Simulation summary

crystal  system  method  remark  result
BH3 on Cl-precovered Ru(0001) (5.9 Cl/nm²)  1.02 nm² cell  rev-vdW-DF2  this method missed its lab check on clean surfaces  ΔE_ads (negative for stable adsorption) -2.22 eV; coverage-induced change in adsorption energy from the clean surface (positive if weaker) 0.79 eV
AlMe2Cl adsorbed on fluorinated anatase TiO2(001), with 4.7 terminal F per nm²  coverage 0.78 per nm², intact  ωB97M-V//r2SCAN+rVV10  not checked against measurements; the real surface's reconstruction is left out; counts from the monomer, though the vapour can be largely dimers  binding energy to the surface (negative if bound) -1.57 eV
H2S/fluorinated α-Al2O3(0001) (15.3 bridging F nm⁻²)  coverage 0.73 per nm², intact  r2SCAN+rVV10  not checked against measurements  binding energy to the surface (negative if bound) -0.15 eV
MeSH adsorbed on bare NiAl(110)  coverage 1.08 per nm², intact  RPBE  the same calculation in r2SCAN+rVV10 missed its lab check  binding energy to the surface (negative if bound) -0.12 eV
octafluorocyclobutane adsorbed on bare rutile SnO2(110)  coverage 0.78 per nm², intact  HSE06-D3//r2SCAN+rVV10  not checked against measurements; depends on the slab's thickness  binding energy to the surface (negative if bound) -0.54 eV
acetic acid adsorbed on bare monoclinic HfO2(001)  coverage 0.95 per nm², intact  r2SCAN+rVV10  the surface is metastable, as it has a lower form; at best metastable, as a reacted form is lower in r2SCAN+rVV10; a bond of the surface opens  binding energy to the surface (negative if bound) -2.92 eV
TiBr4 on Si-terminated C54 TiSi2(111) with 8.8 preadsorbed Si atoms per nm²  1.36 nm² cell  optB88-vdW//rev-vdW-DF2  the same calculation in rev-vdW-DF2 missed its lab check on clean surfaces  ΔE_ads (negative for stable adsorption) -0.80 eV
H2O on Si(100)-(2×1) with each dimer atom capped by a single H  coverage 0.85 per nm², intact  rev-vdW-DF2//r2SCAN+rVV10  not checked against measurements  binding energy to the surface (negative if bound) -0.21 eV
atomic H adsorbed on α-cristobalite SiO2(101) with 4.9 Si-H per nm²  coverage 0.61 per nm²  RPBE-D3//r2SCAN+rVV10  not checked against measurements; at best metastable, as a reacted form is lower in r2SCAN+rVV10  binding energy to the surface (negative if bound) -0.04 eV; adsorption energy with respect to 1/2 H2(g) 2.24 eV
SiH2Cl2 adsorbate on the clean (111) surface of copper  coverage 1.14 per nm², intact  RPA@PBEsol//r2SCAN+rVV10  not checked against measurements; the RPA's k-mesh may be too coarse  binding energy to the surface (negative if bound) -0.07 eV
HfCp(NMe2)3 adsorbed on 4H-SiC(0001), with one OH on each top Si atom  coverage 1.02 per nm², intact  RPBE-D3//r2SCAN+rVV10  not checked against measurements; an idealized termination  binding energy to the surface (negative if bound) -0.73 eV
adsorbed MoOBr on Mo(321)  -  optB88-vdW//rev-vdW-DF2  the same calculation in rev-vdW-DF2 missed its lab check; some starts fell apart, so it may be short-lived  ΔE_ads (negative for stable adsorption) -6.94 eV; energy of formation from Mo(s), HBr(g), H2O(g) and H2(g) -3.83 eV